Simulation summary

When S on Se's site in 2H-MoSe2 in P63/mmc (with the pure elements as reservoirs) is calculated with r²SCAN+rVV10 with HSE06 band edges (remark: not checked against measurements), the formation energy with Fermi level in mid gap is -0.34 eV and the most stable charge with Fermi level in mid gap is 0.00 e.

We ran optB88-vdW//r²SCAN+rVV10 on the reaction N-H* + HfCp2Me2 → N-Hf(C5H5)2Me* + CH4 (HfCp2Me2 = bis(cyclopentadienyl)dimethylhafnium) at a full inhibitor layer of acetic acid (bound by AcOH + NH2* → C2H3O2* + NH3; 4.3 per nm²) on non-crystalline Si3N4 with 4.3 surface NH2 and 4.3 surface NH per square nanometer (1.16 nm² cell) (remark: not checked against measurements; from a constrained structure, not a true saddle; its edge-sharing tetrahedra may be unusually reactive; one patch of a glass that a learned potential made; the slab has a lower form) and found that its transition-state energy (relative to the separated reactants) is 0.86 eV, its activation barrier (from the adsorbed state) is 1.94 eV and its shift of the transition-state energy by the inhibitor (inhibited less uninhibited surface, each at its best site) is 0.90 eV.

We ran ωB97M-V//r²SCAN+rVV10 on an inhibitor layer of benzoic acid (bound by PhCOOH + OH* → C7H5O2* + H2O) on amorphous Al2O3 surface bearing 7.2 OH groups per nm² (1.11 nm² cell) (remark: r2SCAN+rVV10 missed its lab check on layers' densities and losses; one patch of a glass that a learned potential made; the slab has a lower form) and found that its saturation coverage (until sites run out or further molecules gain over 1.0 eV less than the first) is 4.5 molecules per nm².

We ran HSE06 on the Ti_i defect in monoclinic As2Se3 (remark: a lower state may be missing; less sure for a partly filled d or f shell; this method missed its lab check) and found that its transition level above valence band (+3/+2) is 0.39 eV, its transition level below conduction band (+3/+2) is 1.67 eV, its transition level above valence band (+2/0) is 1.02 eV, its transition level below conduction band (+2/0) is 1.04 eV, its transition level above valence band (0/-2) is 1.64 eV and its transition level below conduction band (0/-2) is 0.41 eV.

We ran harmonic transition-state theory on rev-vdW-DF2 on the surface reaction H2O_ads → OH_ads + H_ads on NiSi(111), Ni/Si termination (remark: this method missed its lab check on barriers) and found that its log10 of the forward rate constant in s⁻¹ (200 °C) is 10.8, its log10 of the forward rate constant in s⁻¹ (300 °C) is 11.0, its log10 of the forward rate constant in s⁻¹ (400 °C) is 11.2, its log10 of the backward rate constant in s⁻¹ (300 °C, per site at unit coverages) is -2.0 and its log10 of the reaction probability per collision from the gas (300 °C) is -0.2.

We ran r²SCAN ΔSCF on a Ga atom (neighbours O at 1.83, 1.89 and 1.93 Å; H at 1.55 Å; nearest metal Ga at 3.11 Å; 1.55 Å from the defect) at an O vacancy holding one H (charge -1; as H on metal; the missing O was bonded to 3 Ga; nearest metals Ga at 1.4 Å, In at 2.1 Å, Zn at 2.4 Å, Ga at 3.3 Å and Ga at 3.4 Å) in amorphous indium gallium zinc oxide with an atomic ratio of In:Ga:Zn = 1:3:2 (remark: not checked against measurements; a learned potential made the glass; metals trap two of the electrons, and in HSE06 such forms are almost never as stable as charge +1; without the cell's charged background, about 0.2 eV higher per unit of positive charge) and found that its core-level Ga 2p binding-energy shift (relative to its element's mean in the defect-free film) is -0.25 eV.

When wurtzite AlN with Mg on 8.33% of the cation sites and V on 4.17% of the cation sites (stress-free, one quasi-random Al42Mg4V2N48 cell) is calculated with LDA, the static permittivity perpendicular to c (at fixed strain) is 8.82 and the static permittivity along c (at fixed strain) is 10.60.

We ran r²SCAN with semicore states on a Zn atom (bonded to 4 O at 1.92 to 2.08 Å) (the lower in coupling of 2 such) in amorphous gallium zinc oxide with an atomic Ga:Zn ratio of 5:1 (defect-free, quenched sample 2) (remark: such values missed their lab check; a learned potential made the glass) and found that its quadrupole coupling C_Q of ⁶⁷Zn is -15.1 MHz.

We ran r²SCAN+rVV10 on ZrCl4 adsorbed on GaN(0001), with NH2 on three in four of the top Ga atoms and NH3 on the rest (coverage 0.95 per nm², intact) (remark: the slab has an unscreened polarization field) and found that its net Bader charge on the adsorbate is -0.23 e and its vacuum level shift on adsorption is 2.40 eV.

We ran r2SCAN on the Cr_Ga defect in InGaZnO4 in #10 (with its cations ordered, in its lowest form at each charge) (remark: the supercell may bias an open shell's anisotropy; not checked against measurements) and found that its slope of the formation energy with tensile biaxial strain in the (001) plane (charge 0) is -36 meV/% and its slope of the formation energy with tensile strain under uniaxial stress along [100] (charge 0) is 21 meV/%.

We ran r²SCAN-D4//ωB97X-D3(BJ) on the gas-phase ion-pair formation e⁻ + InCl2(NHtBu) → InCl(NHtBu)⁺ + Cl⁻ + e⁻ (remark: not checked against measurements) and found that its thermochemical threshold energy at 0 K is 7.20 eV.

When ZrO2:Ga,Sc (P21/c monoclinic), Ga on 3.12% and Sc on 3.12% of cation sites, compensating vacancies on 1.56% of O sites (stress-free, one quasi-random Zr30GaScO63 cell) is calculated with r²SCAN+rVV10, the density is 5.744 g/cm³ and the effective polar phonon frequency is 345 cm-1.

We ran r²SCAN-D4/SMD//B3LYP-D4 on Hf–O bond cleavage by H3PO4 in the hafnium silicate cluster model HfF3-OSi(OH)3 in aqueous solution (3 further explicit waters, etchant at 1 mol/L, a path on which the metal first binds the new group) (remark: this method missed its lab check; in ωB97M-V/SMD it lies below a neighboring minimum, so is no barrier from that side; includes the metal's uptake of water; the metal may hold too few waters; forms with a further bridge, which can be much lower, were left out) and found that its Gibbs energy of the second transition state relative to the separated reactants (H transfer, 25 °C) is -59.9 kJ/mol.

We ran PBEsol on the band of the symmetric Mo-O stretch of O bonded to Mo (one mode per cell) at the reacting site after the step O-H* + MoO2Cl2 → O-MoO2Cl* + HCl on Si(100)-2×1 saturated with one OH and one H per dimer (OH groups aligned on one side of the row) (1.2 nm² cell) (remark: not checked against measurements; the product may have lower forms; rough, from few k-points) and found that its infrared intensity (per cell, summed over both in-plane directions) is 150 km/mol.

We ran r2SCAN on the V_O defect in MgO in #225 (charge +2, atom: Mg with 5 O at 1.95 to 2.07 Å, 2.3 Å from the defect) and found that its Bader charge of Mg (ground state) is 1.65 e and its change in the Bader charge of Mg (from the perfect crystal) is -0.02 e.

When gaseous Rh(OAc) (name: (acetato)rhodium) is calculated with ωB97M-V//ωB97X-D3(BJ), the ground-state spin multiplicity is 3.

We ran CCSD(T)//ωB97X-D3(BJ) on the reaction GeH2(OH)(g) + e⁻ → GeH2(g) + OH⁺(g) + 2e⁻ (remark: not checked against measurements) and found that its thermochemical threshold energy at 0 K is 16.08 eV.

When the gas-phase reaction Al(CH3)3 + Si(OH)2(OSiH3)2 → Al(OSi(OH)(OSiH3)2)(CH3)2 + CH4 (second reactant: a molecular model of a geminal silanol; surface modeled: silica) is calculated with transition-state theory with Eckart tunneling on ωB97M-V//ωB97X-D3(BJ) (remark: not checked against measurements; overstated, as the saddle lies below the reactants), the log10 of the reaction probability per collision (100 °C, high-pressure limit) is -2.6, the log10 of the reaction probability per collision (200 °C, high-pressure limit) is -3.4, the log10 of the reaction probability per collision (300 °C, high-pressure limit) is -3.8 and the log10 of the reaction probability per collision (400 °C, high-pressure limit) is -4.1.

We ran optB88-vdW//r²SCAN+rVV10 on the reaction O-H* + HfI4 → O-HfI3* + HI at a full inhibitor layer of acetylacetone (enol) (bound by Hacac + OH* → C5H7O2* + H2O; 3.3 per nm²) on amorphous HfO2 surface bearing 6.7 OH groups per nm² (1.19 nm² cell) (remark: not checked against measurements; a surface atom is drawn up, over an unknown barrier; an unconfirmed saddle; one patch of a glass that a learned potential made) and found that its transition-state energy (relative to the separated reactants) is 0.45 eV, its activation barrier (from the adsorbed state) is 1.19 eV and its shift of the transition-state energy by the inhibitor (inhibited less uninhibited surface, each at its best site) is 2.43 eV.

We ran HSE06 on r²SCAN+rVV10 geometries on centrosymmetric orthorhombic (Pbcn) HfO2 with La dopants on 6.25% and Ta dopants on 6.25% of the metal sites (stress-free, one quasi-random Hf28La2Ta2O64 cell) (remark: not checked against measurements) and found that its energy relative to the polar Pca21 phase is -10.8 meV per formula unit.

We ran transition-state theory on rev-vdW-DF2//r²SCAN+rVV10 on the reaction O-H* + Ti(NMe2)4 → O-Ti(NMe2)3* + HNMe2 (Ti(NMe2)4 = tetrakis(dimethylamido)titanium) on methylated amorphous SiO2 (a model of SiOCH), with 2.8 Si-CH3 and 1.4 OH per nm² (1.45 nm² cell, gas at 10 Pa) (remark: this method missed its lab check on sticking probabilities; an upper limit; no saddle was found; one patch of a glass that a learned potential made; the slab may have a lower form) and found that its log10 of the reaction probability per collision (250 °C) is 0.0.

When the Rh_Ga defect in β-Ga2O3 (charge 0, on the Ga site with 6 O at 1.94 to 2.07 Å, atom: O with 3 Ga at 1.87 to 2.08 Å and 1 Rh at 2.02 Å, 2.0 Å from the defect) is calculated with r²SCAN ΔSCF (remark: such values missed their lab check), the core-level O 1s binding-energy shift (relative to the same site in the perfect crystal) is 0.13 eV, the core-level O 1s binding-energy shift (relative to the mean over O's sites in the perfect crystal) is 0.23 eV, the initial-state part of the O 1s shift (relative to the same site in the perfect crystal) is 0.33 eV and the final-state (screening) part of the O 1s shift (relative to the same site in the perfect crystal) is -0.20 eV.

When the Au_i defect in zinc-blende InAs in #216 is calculated with r²SCAN+rVV10 with HSE06 band edges (remark: a lower state may be missing; this method missed its lab check), the highest stable charge is 1 e and the lowest stable charge is 0.00 e.

When gas-phase negative ion formation via e⁻ + InClI2 → InI2⁻ + Cl is calculated with r²SCAN-D4//ωB97X-D3(BJ) (remark: not checked against measurements), the thermochemical threshold energy at 0 K is 0.38 eV.

When the gas-phase oxidative addition of HCl to Rh(CH2CHCH2)(CO) to form RhH(CH2CHCH2)Cl(CO) is calculated with PBE0-D3(BJ)//ωB97X-D3(BJ) (remark: the same calculation in ωB97M-V missed its lab check on transition metals' reaction enthalpies), the reaction enthalpy at 298 K is -100.0 kJ/mol.

We ran ωB97X-D3(BJ) on gaseous W(CO)4(OH2) (name: aquatetracarbonyltungsten) and found that its Hirshfeld charge on the W atom is 0.13 e, its least positive Hirshfeld charge on one carbonyl ligand is -0.14 e, its most positive Hirshfeld charge on one carbonyl ligand is -0.08 e and its Hirshfeld charge on the aqua ligand is 0.30 e.

We ran scalar-relativistic r²SCAN on a free pair of neutral sodium and thallium atoms (lowest electronic state found, relative to the separate atoms) (remark: not checked against measurements; lacks spin-orbit coupling, which matters here) and found that its interaction energy (1.5 Å apart) is 15.18 eV, its interaction energy (1.6 Å apart) is 10.47 eV, its interaction energy (1.8 Å apart) is 5.099 eV, its interaction energy (2 Å apart) is 2.369 eV, its interaction energy (2.2 Å apart) is 0.892 eV and its interaction energy (2.4 Å apart) is 0.107 eV.

When S on Sn's site in free-standing monolayer SnS (puckered) is calculated with r²SCAN+rVV10 (remark: the same atoms are lower as another defect; one charge is never the lowest in HSE06 (negative U); an unsure charge correction; such values missed their lab check), the transition level above valence band (-1/-2) is 0.80 eV, the transition level below conduction band (-1/-2) is 1.07 eV and the transition level relative to the vacuum level (-1/-2) is -4.15 eV.

We ran r²SCAN with half a core hole on an O atom (neighbours Ga at 1.84 Å (which has 4 O), Zn at 1.94 Å (5 O), Zn at 2.31 Å (5 O), In at 2.34 Å (6 O)) in amorphous indium gallium zinc oxide with an atomic ratio of In:Ga:Zn = 1:3:6 (defect-free, quenched sample 1, 1 eV broadening, energy scale calibrated to ZnO's measured peak) (remark: not checked against measurements; a learned potential made the glass) and found that its peak cross-section of the O K-edge absorption (1st of 4 peaks) is 1.04 Mb, its peak cross-section of the O K-edge absorption (2nd of 4 peaks) is 0.84 Mb, its peak cross-section of the O K-edge absorption (3rd of 4 peaks) is 0.86 Mb and its peak cross-section of the O K-edge absorption (4th of 4 peaks) is 0.57 Mb.

We ran HSE06 on r²SCAN+rVV10 geometries on wz-ZnO ((0001) film at -3% biaxial strain, lowest unconstrained path found for polarization reversal in 48 formula units) (remark: not checked against measurements) and found that its switching barrier is 71.0 meV per formula unit.

When aqueous-phase B–F bond cleavage in [B(OH)F2-F]⁻ by H2O with assistance from HF (3 further explicit waters, etchant at 1 mol/L, dissociative path) is calculated with LC-ωPBE-D3(BJ)/SMD//B3LYP-D4 (remark: this method missed its lab check), the Gibbs energy of the reactant complex relative to the separated reactants (25 °C) is 22.9 kJ/mol, the Gibbs energy of the first transition state relative to the separated reactants (B-F breaks and H transfer, 25 °C) is 87.8 kJ/mol, the Gibbs energy of the intermediate relative to the separated reactants (with the bond broken and nothing in its place, 25 °C) is 83.8 kJ/mol and the Gibbs energy of the product complex relative to the separated reactants (25 °C) is 35.7 kJ/mol.

We ran DD-RSH-CAM on the Ag_i defect in hexagonal La2O3 in #164 (remark: a further charge may be stable; a lower state may be missing; this method missed its lab check) and found that its highest stable charge is 3 e and its lowest stable charge is -1 e.